one-shot HSE06 on r2SCAN+rVV10 orbitals and geometries gives a free-standing ZrO2 slab (parent phase: tetragonal P42/nmc, orientation: (101), cation layers: 5) (both surfaces with 1 × (2 Cl in place of one O) per 45 Å² cell each, indexed to a 3.6 Å × 3.6 Å × 5.2 Å cell) (remark: not checked against measurements) a surface energy (mean of both faces, relative to the crystal and free HCl and H2O at 0 K) of 0.45 J/m², an energy relative to the bulk monoclinic (P21/c) phase and free HCl and H2O at 0 K of 223.1 meV per cation, an energy of the crystal that it was cut from relative to the bulk monoclinic (P21/c) phase of 96.6 meV per cation, an energy change from the bare film (per O replaced by 2 Cl, taking up HCl and giving off H2O, negative if favorable) of -2.027 eV and a change in ionisation energy from the bare film (from the bulk band edge, mean of both faces) of 1.11 eV. r2SCAN on r2SCAN+rVV10 geometries predicts that a free-standing (011) slab of polar orthorhombic (Pca21) Hf0.5Zr0.5O2 with 4 cation layers (polar axis along c, alternating Hf and Zr planes, 3 H2O adsorbed on each surface and 1 H⁺ transferred from the positive to the negative surface per 37 Å² cell) (remark: not checked against measurements) has a surface energy (mean of both faces, relative to the crystal and free H2O at 0 K) of -0.14 J/m², an energy relative to the bulk monoclinic (P21/c) phase and free H2O at 0 K of -28.2 meV per cation, an energy of the crystal that it was cut from relative to the bulk monoclinic (P21/c) phase of 54.6 meV per cation and an energy change from the bare film (per cell, taking up H2O, negative if favorable) of -8.983 eV. LDA on r2SCAN+rVV10 geometries predicts that an M-phase (P21/c) HfO2 (-111) film with 5 layers of metal ions and vacuum on both sides (HCl uptake: 1 per 44 Å² per face) (remark: not checked against measurements) has a surface energy (mean of both faces, relative to the crystal and free HCl at 0 K) of 0.56 J/m², an energy relative to the bulk monoclinic (P21/c) phase and free HCl at 0 K of 152.4 meV per cation and an energy change from the bare film (per HCl taken up, negative if favorable) of -2.273 eV. r2SCAN+rVV10 predicts that a free-standing (112) film of 6 cation layers cut from anatase (I41/amd) TiO2 (with 3 HF taken up on each face per 29 Å² cell) (remark: not checked against measurements) has a surface energy (mean of both faces, relative to the crystal and free HF at 0 K) of -1.05 J/m² and an energy change from the bare film (per HF taken up, negative if favorable) of -1.354 eV. LDA on rescaled PBEsol geometries gives the (401) surface of Rh in Fm-3m (unreconstructed, vicinal to (100)) (remark: not checked against measurements) a surface energy of 3.23 J/m². r2SCAN+rVV10 gives a freestanding rutile-type SnO2 (P42/mnm) nanosheet with (110) faces and a thickness of 4 cation layers (clean film held at -2% biaxial lattice strain) (remark: not checked against measurements) a surface energy (mean of both faces, relative to the equally strained crystal) of 1.50 J/m², an energy relative to the bulk rutile (P42/mnm) phase without strain of 537.7 meV per cation, an energy of the equally strained crystal that it was cut from relative to the bulk rutile (P42/mnm) phase without strain of 53.5 meV per cation and a magnitude of the difference between its faces' vacuum levels of 0.01 eV. one-shot HSE06 on r2SCAN+rVV10 orbitals and geometries predicts that a freestanding corundum-type Ga2O3 (α phase, R-3c) nanosheet with (0001) faces and a thickness of 5 cation layers (indexing cell: 5.0 × 5.0 × 13.4 Å, adsorbates: none) (remark: not checked against measurements) has a surface energy (mean of both faces) of 1.07 J/m², an energy relative to the bulk β (C2/m) phase of 360.7 meV per cation and an energy of the crystal that it was cut from relative to the bulk β (C2/m) phase of 72.4 meV per cation. RPBE//rev-vdW-DF2 gives the (101) surface of RhSi in Pnma (outer planes as cut: Si/Si/Si/Si at depths of 0.0/0.5/1.6/2.0 Å, axes: 5.6 × 3.1 × 6.4 Å) (remark: not checked against measurements; the surface reconstructs far from this termination) a surface energy (at mid-range chemical potentials) of 2.33 J/m². r2SCAN+rVV10//rev-vdW-DF2 gives the (100) surface of NbAl3 in I4/mmm (axes: 3.8 × 3.8 × 8.6 Å) (remark: not checked against measurements) a surface energy of 2.36 J/m². r2SCAN+rVV10 gives an unsupported (110) thin film of fluorite-structured CeO2 (Fm-3m) with 8 cation layers (each face losing 2 O per 42 Å² and gaining 2 F for every O lost) (remark: not checked against measurements) a surface energy (mean of both faces, relative to the crystal and free HF and H2O at 0 K) of -0.13 J/m², an energy relative to the bulk cubic (fluorite, Fm-3m) phase and free HF and H2O at 0 K of -42.9 meV per cation, an energy change from the bare film (per O replaced by 2 F, taking up HF and giving off H2O, negative if favorable) of -2.036 eV, a magnitude of the difference between its faces' vacuum levels of 0.00 eV and a change in ionisation energy from the bare film (from the bulk band edge, mean of both faces) of 3.94 eV. r2SCAN on r2SCAN+rVV10 geometries gives a freestanding corundum-type Al2O3 (α phase, R-3c) nanosheet with (11-20) faces and a thickness of 6 cation layers (indexed in a 4.8 × 4.8 × 13.0 Å basis, double-sided replacement of oxygen with NH, 2 per side per 36 Å² cell) (remark: not checked against measurements) a surface energy (mean of both faces, relative to the crystal and free NH3 and H2O at 0 K) of 3.05 J/m², an energy relative to the bulk α (corundum, R-3c) phase and free NH3 and H2O at 0 K of 564.4 meV per cation and an energy change from the bare film (per O replaced by NH, taking up NH3 and giving off H2O, negative if favorable) of 0.846 eV. r2SCAN on r2SCAN+rVV10 geometries predicts that a free-standing (01-11) film of 6 cation layers cut from hexagonal (P-3m1) La2O3 (indexing cell 3.9 × 3.9 × 6.1 Å, surface cell 2×1, HCl coverage per face: 3 per 55 Å²) (remark: not checked against measurements) has a surface energy (mean of both faces, relative to the crystal and free HCl at 0 K) of -0.86 J/m², an energy relative to the bulk hexagonal (P-3m1) phase and free HCl at 0 K of -245.4 meV per cation and an energy change from the bare film (per HCl taken up, negative if favorable) of -1.837 eV. RPBE//rev-vdW-DF2 predicts that a (110) slab of cobalt monosilicide (CoSi) in P213 (outer planes as cut: Si/CoSi/Co/Co at depths of 0.0/0.6/1.2/1.5 Å) (remark: not checked against measurements) has a surface energy of 1.77 J/m². PBEsol on r2SCAN+rVV10 geometries predicts that a freestanding rutile-type GeO2 (P42/mnm) nanosheet with (001) faces and a thickness of 13 cation layers (nothing adsorbed on either face) (remark: not checked against measurements) has a surface energy (mean of both faces) of 2.16 J/m², an energy relative to the bulk rutile (P42/mnm) phase of 402.2 meV per cation and a magnitude of the difference between its faces' vacuum levels of 0.00 eV. r2SCAN+rVV10 predicts that a free-standing (110) film of 3 cation layers cut from zinc blende (F-43m) AlN (indexing cell: 4.4 × 4.4 × 4.4 Å, adsorbates: none) (remark: not checked against measurements) has a surface energy (mean of both faces) of 2.82 J/m², an energy relative to the bulk wurtzite (P63mc) phase of 1626.2 meV per cation, an energy of the crystal that it was cut from relative to the bulk wurtzite (P63mc) phase of 47.6 meV per cation and a magnitude of the difference between its faces' vacuum levels of 0.00 eV. r2SCAN+rVV10//rev-vdW-DF2 predicts that a (100) slab of titanium monosilicide (TiSi) in Pnma (outer planes as cut: Ti/Si/Si/Ti at depths of 0.0/0.9/1.4/2.3 Å, axes: 6.5 × 3.6 × 5.0 Å) (remark: not checked against measurements) has a surface energy of 2.71 J/m².